Calculated properties

Ti8Sn [Cmcm] was studied in r2SCAN+rVV10, where its magnetic moment per atom equals 0.0 μ_B/atom.
Hf8C3N2 [C2/m] was studied in r²SCAN, where its magnetic moment per atom equals 0.0 μ_B/atom.